Calculated properties

When a substitutional chlorine impurity (Cl_O) in an amorphous oxide of Ga and Zn in the atomic ratio 5:1 (Fermi level at the conduction-band minimum, relative to ½Cl2 and ½O2) is calculated with HSE06 (remark: a learned potential made the glass; not checked against measurements), the σ of the defect formation energy E^f over all sampled sites for q = +1 is 0.58 eV and the σ of the defect formation energy E^f over all sampled sites for q = -1 is 0.80 eV.

When dissociation of adsorbed CH3N(CH)CH3 into adsorbed N(CH3)2 and CH on the (101) surface of θ-CuAl2, Al/Cu-terminated is calculated with r2SCAN+rVV10//rev-vdW-DF2 (remark: the same calculation in rev-vdW-DF2 missed its lab check), the activation barrier relative to the adsorbed reactant is 0.89 eV.

When a Cl atom (in ClOV; bonded to V) of the adsorbed product of the step O-H* + O-VOCl2* → (O)2VOCl* + HCl (earlier: VOCl3 binds at O-H and loses Cl as HCl) on a-SiO2 (4.1 OH/nm²) (surface concentration Γ = 0.69 nm⁻²) is calculated with r2SCAN ΔSCF on r2SCAN+rVV10 geometries (remark: not checked against measurements; one small patch, and a learned potential made the glass; the surface is metastable, as it has a lower form; the product may have lower forms), the Cl 2p3/2 XPS chemical shift referenced to the Cl atom bonded to V in the free VOCl3 molecule is -0.71 eV, the Cl 2p3/2 binding-energy shift excluding final-state relaxation, relative to Cl bound to V in gaseous VOCl3 is -0.11 eV and the electronic relaxation part of the chlorine 2p3/2 XPS shift, referenced to Cl attached to V in VOCl3 vapour is -0.60 eV.

We ran RPBE//r2SCAN+rVV10 on the initially bare (110) surface of rutile SnO2 after exchanging 7.0 oxygen atoms per square nanometer for 2 bromine atoms apiece (1.29 nm^2 surface supercell) (remark: a rebuilt layer, which a real surface needn't reach; sensitive to the slab's thickness) and found that its ΔE_vac vs. the unmodified surface (referenced to the potential deep in the slab) is -0.02 eV.

We ran ωB97X-D3(BJ) on gaseous TiCl4(py)⁻ (doublet, anion of: tetrachloro(pyridine)titanium) and found that its Ti–Cl interatomic distance (central atom to ligand) is 2.320 angstrom, its Ti-N internuclear distance is 2.357 angstrom, its narrowest Cl–Ti–Cl angle is 95 deg, its largest Cl–Ti–Cl bond angle is 123 deg, its minimum Cl-Ti-N angle is 80 deg and its largest Cl–Ti–N bond angle is 175 deg.

When an N vacancy with added Cl near the interface of SiO2 on GaN(1-100) (0.5 Å into the GaN from interface 1) is calculated with HSE06 (remark: one site in one model; its depth differs with its charge; this method missed its lab check), the isotropic Ga-69 hyperfine coupling constant of the atom with the largest spin density, charge state +1 is 851.2 MHz.

When the (N_i–Ge_Ga) defect complex in gallium nitride (μ_tot(q = +2) = 2 μB, μ_tot(q = +1) = 1 μB) is calculated with r2SCAN (remark: the pair isn't bound at some charges; this method missed its lab check), the (+1/+2) defect level above the top of the valence band is 0.67 eV and the (+1/+2) defect level below the bottom of the conduction band is 1.69 eV.

We ran r2SCAN on an O atom (bonded to 2 In and 2 Zn; 2.87 Å from the defect) at an O vacancy holding one H (charge -1; as H on metal; the missing O was bonded to 2 In and 1 Zn; nearest metals In at 1.5 Å, In at 1.8 Å, Zn at 2.1 Å, Ga at 3.3 Å and Zn at 3.5 Å) in low-density a-InGaZnO4 (ρ = 5.24 g/cm³) (remark: not checked against measurements; a learned potential made the glass; it may ionize in a larger cell; metals trap two of the electrons, and in HSE06 such forms are almost never as stable as charge +1; without the cell's charged background, about 0.2 eV higher per unit of positive charge; with the core hole its sign may differ) and found that its initial-state O 1s core-level shift (CLS) from the mean O binding energy in the defect-free film is -0.07 eV and its initial-state contribution to the O 1s binding energy shift, referenced to the same atom with no defect present is 0.22 eV.

We ran r2SCAN ΔSCF on the (Cu_i–C_O) defect complex in alpha-alumina (R-3c, No. 167) (charge -1, atom: Al with 5 O at 1.84 to 2.30 Å and 1 C at 1.86 Å, 1.9 Å from the defect) (remark: such values missed their lab check, which had only other elements) and found that its Al 2p core-level binding energy shift from the defect-free crystal is -1.72 eV, its initial-state contribution to the Al 2p core-level shift relative to the perfect crystal is -1.43 eV and its screening contribution to the Al 2p binding-energy shift with respect to the pristine crystal is -0.29 eV.

We ran harmonic transition-state theory on RPBE//rev-vdW-DF2 on the reaction Zr(N(CH3)2)3(Cp)* → Zr(N(CH3)2)3* + (Cp)* on Al-terminated D023-ZrAl3(110) (remark: only an estimate, as no saddle converged; the reactant is unbound in this method, so this means little) and found that its 200 °C forward rate constant, log10(k/s⁻¹) is 3.0, its 300 °C forward rate constant, log10(k/s⁻¹) is 5.0 and its 400 °C forward rate constant, log10(k/s⁻¹) is 6.4.

When an O atom (bonded to C and Hf, and to Ru of the surface; one of 2 alike) of intact adsorbed Hf(OtBu)4 on (2×2)-O/Ru(0001) (0.25 ML, hcp hollow) (surface concentration Γ = 0.57 nm⁻²) is calculated with r2SCAN ΔSCF on r2SCAN+rVV10 geometries (remark: its lab check passed, but had no case like this; a bond of the surface opens), the E_B(O 1s) (E_F = 0, calibrated to one experimental line) is 530.28 eV.

When Nb on Zr's site next to Sc on Zr's site in monoclinic ZrO2 (P21/c) (charge +1, spin 1/2, about C1 symmetry, nucleus: O with 3 Zr at 2.04 to 2.18 Å, 2.87 Å from the atom with the most spin) is calculated with DD-PBE0 on HSE06 geometries (remark: a lower, rearranged state exists), the a_iso(¹⁷O) is -4.73 MHz, the ¹⁷O dipolar hyperfine coupling T (A∥ = a_iso + 2T) is -6.18 MHz, the ¹⁷O quadrupolar coupling constant C_Q is -1.00 MHz and the N↑ − N↓ in the atom's Voronoi cell is 0.035 electrons.